{"formula": "MoCl5(ads) → MoCl4(ads) + Cl(ads) on tetragonal MoSi2(110) (Mo/Si termination)", "xc": "rev-vdW-DF2", "remark": "this method puts whole depositions too far uphill", "ΔE of reaction with adsorbates at infinite separation [eV]": -0.53}
{"formula": "rutile SnO2(110), hydroxylated with 4.7 terminal OH/nm² and 4.7 bridging OH/nm²", "case": "reaction OH* + N2H4 → NHNH2* + H2O (surface group's replacement), slab model with a 1.29 nm² lateral cell", "xc": "rev-vdW-DF2//r2SCAN+rVV10", "remark": "not checked against measurements; other bonds change too; sensitive to the slab's thickness", "reaction energy ΔE, separated reactants → separated products [eV]": -0.28, "energy cost of desorbing the gaseous product from the surface [eV]": 0.02}
{"formula": "reaction TaCp2* + H* → Ta(Cp)* + CpH* on N-terminated ε-TaN(10-11)", "xc": "r2SCAN+rVV10//rev-vdW-DF2", "remark": "this method puts whole depositions too far uphill", "ΔE of reaction with adsorbates at infinite separation [eV]": 0.44}
{"formula": "adsorbate-free β-Si3N4(10-10)", "case": "etch step HCl(g) → Cl (on 1 Si) + H (on 1 N) (HCl splitting its H-Cl bond, starting over Si and N), simulation box with 1.32 nm² in-plane area", "xc": "r2SCAN+rVV10", "remark": "not checked against measurements", "reaction energy from separated reactants to product [eV]": -4.21}
{"formula": "LiF surface with (100) orientation", "case": "ligand transfer F* + Htfac → tfac* + HF (tfac = trifluoroacetylacetonate), which hands tfac to a top Li atom (originally bonded to 5 F), periodic surface cell, 1.18 nm² in area", "xc": "HSE06-D3(BJ)//r2SCAN+rVV10", "remark": "not checked against measurements; the ligand ends on another atom", "overall reaction energy, separated reactants to separated products [eV]": 0.66}
{"formula": "reaction HCN* → CH* + N* on Al/Sc-terminated Al3Sc(111) precovered with 12.1 N per nm²", "case": "slab area 1.16 × 10⁻¹⁴ cm² per cell", "xc": "rev-vdW-DF2", "remark": "not checked against measurements; the surface itself rearranges; the layer rearranges into a higher form than its reference, and a lower one may exist; the layer rearranges into a lower form than its reference; the layer has a lower arrangement that the search missed; may include a further rebuilding of the surface", "ΔE of reaction with adsorbates at infinite separation [eV]": -1.69}
{"formula": "dissociation of adsorbed AlF2 into adsorbed AlF and F on Pt(111)", "xc": "optB88-vdW//rev-vdW-DF2", "remark": "this method puts whole depositions too far uphill", "ΔE of reaction with adsorbates at infinite separation [eV]": 1.51}
{"formula": "cyclo[CH2CH2CHCHCH]* → CpH* + H* on Si-terminated Mo5Si3(110)", "xc": "r2SCAN+rVV10//rev-vdW-DF2", "remark": "not checked against measurements", "ΔE of reaction with adsorbates at infinite separation [eV]": -0.39}
{"formula": "reaction AlH(CH3)2* → AlH(CH3)* + CH3* on Al/Ni-terminated NiAl(110) precovered with 3.2 PF3 per nm²", "case": "slab area 0.94 × 10⁻¹⁴ cm² per cell", "xc": "r2SCAN+rVV10//rev-vdW-DF2", "remark": "this method puts whole depositions too far uphill", "ΔE of reaction with adsorbates at infinite separation [eV]": -0.21}
{"formula": "Al2SiO5 (amorphous)", "case": "reaction Al-O + H2 → Al-H + H-O of one molecule with one Al-O bond, local geometry of one bond selected for a low transition state: length 1.92 Å, Al–O–Al angles involving it 124° and 127°, 5 O nearest neighbours at the attacked Al, 3 Al at the leaving O", "xc": "r2SCAN on r2SCAN+rVV10 geometries", "remark": "the same calculation in r2SCAN+rVV10 missed its lab check on reaction energies; a learned potential made the glass; the search is unsure in glasses with a metal", "energy change on reaction, starting from the free gas and the gas-free glass (negative when favoured) [eV]": 0.62}
{"formula": "*RuCl2(CO)2 → *RuCl(CO)2 + *Cl on the Al/Ru-terminated RuAl(110) facet", "xc": "r2SCAN+rVV10//rev-vdW-DF2", "remark": "this method puts whole depositions too far uphill; the slab's lower magnetic state isn't used", "ΔE of reaction with adsorbates at infinite separation [eV]": 0.01}
{"formula": "bare monoclinic ZrO2(001)", "case": "etch step F2(g) → 2 F (each on 2 Zr), with the surface's Zr-O and O-O formed, and Zr-O parted (F2 breaking its F-F bond), 1.07 nm² cell", "xc": "ωB97M-V//r2SCAN+rVV10", "remark": "not checked against measurements; other bonds change too; the surface is metastable, as it has a lower form", "reaction energy from the separated reactants to the product [eV]": -6.25}